DFT results

r2SCAN meta-GGA predicts that a N3≡Si• dangling bond near the Si₃N₄/Al₀.₂₅Ga₀.₇₅N polar-face interfaces (1.0 Å into the amorphous Si3N4 from interface 2, the N face, (000-1), of Al0.25Ga0.75N against Si3N4, total charge 0, reaction: Si• + HF → Si-F + H) (remark: one path at one site in one model; the released atom ends up bonded, not free; the start was held apart, and is no minimum; not checked against measurements) has an initial-state energy relative to the isolated neutral dangling bond and gas-phase HF of -0.55 eV. HISS predicts that a Ge dangling bond (backed by two O and one Ge) near the interface of GeO2 on Ge(001) (model 2) (1.1 Å into the amorphous GeO2 from interface 1, total charge 0, reaction: Ge• + HF → Ge-F + H) (remark: one path at one site in one model; an end point may not be fully relaxed; the path dips below its start; not checked against measurements) has an initial-state energy relative to the isolated neutral dangling bond and gas-phase HF of -0.09 eV. RPBE gives a Si dangling bond with three C back bonds near the interface of SiO₂ on 4H-SiC{0001} polar faces (0.8 Å into the 4H-SiC from interface 1, the Si face, (0001), of 4H-SiC against SiO2, total charge 0, reaction: Si• + HF → Si-F + H) (remark: one path at one site in one model; the released atom ends up bonded, not free; not checked against measurements) an initial-state energy relative to the isolated neutral dangling bond and gas-phase HF of 0.07 eV, a ΔE_FS vs. DB⁰ + HF(g) of -1.10 eV and a ΔE of reaction, isolated reactants to isolated products of 0.53 eV. r2SCAN meta-GGA gives a gallium dangling bond back-bonded to three nitrogen atoms near the interface of Al₂O₃ with the (0001) surface of Al₀.₂₅Ga₀.₇₅N (0.9 Å into the Al0.25Ga0.75N from interface 1, the Ga face, (0001), of Al0.25Ga0.75N against Al2O3, total charge 0, reaction: Ga• + HF → Ga-F + H) (remark: one path at one site in one model; the released atom ends up bonded, not free; the reactants have a lower arrangement; not checked against measurements) an initial-state energy relative to the isolated neutral dangling bond and gas-phase HF of 0.26 eV. HISS gives an interfacial Si dangling bond (O₂Si back-bonds) at the Si(110)/SiO₂ interface (1.4 Å into the amorphous SiO2 from interface 1, total charge 0, reaction: Si• + HF → Si-F + H) (remark: one path at one site in one model; the released atom ends up bonded, not free; not checked against measurements) an initial-state energy relative to the isolated neutral dangling bond and gas-phase HF of 0.01 eV, a ΔE_FS vs. DB⁰ + HF(g) of -1.15 eV and a ΔE of reaction, isolated reactants to isolated products of -0.74 eV. r²SCAN+rVV10 predicts that Si dangling bond with two Si and one O back bonds near the Si(001)/Al₂O₃ interface (0.6 Å into the Si from interface 1, the upper (001) face of Si against Al2O3, total charge 0, reaction: Si• + HF → Si-F + H) (remark: one path at one site in one model; the released atom ends up bonded, not free; not checked against measurements) has an initial-state energy relative to the isolated neutral dangling bond and gas-phase HF of -0.79 eV, a ΔE_FS vs. DB⁰ + HF(g) of -1.02 eV and a ΔE of reaction, isolated reactants to isolated products of 0.02 eV. HSE06 hybrid DFT predicts that Si dangling bond with two Si and one O back bonds near the Si(001)/HfSiO₄ interface (0.6 Å into the Si from interface 2, the lower (001) face of Si against HfSiO4, total charge 0, reaction: Si• + HF → Si-F + H) (remark: one path at one site in one model; the released atom ends up bonded, not free; an end point may not be fully relaxed; the path dips below its start; not checked against measurements) has an initial-state energy relative to the isolated neutral dangling bond and gas-phase HF of -0.13 eV. r²SCAN+rVV10 predicts that a Ga dangling bond (backed by three As) near the interface of HfO2 on GaAs(110) (1.0 Å into the GaAs from interface 2, the lower (110) face of GaAs against HfO2, total charge 0, reaction: Ga• + HF → Ga-F + H) (remark: one path at one site in one model; the released atom ends up bonded, not free; not checked against measurements) has an initial-state energy relative to the isolated neutral dangling bond and gas-phase HF of -0.09 eV, a ΔE_FS vs. DB⁰ + HF(g) of -1.01 eV and a ΔE of reaction, isolated reactants to isolated products of 0.34 eV.